Computed values

## Ni<sub>2</sub>CoIrSc<sub>4</sub> (space group R-3m, #166), (11-20) surface plane, 8.9 Å slab
GAM results
work function: 3.59 eV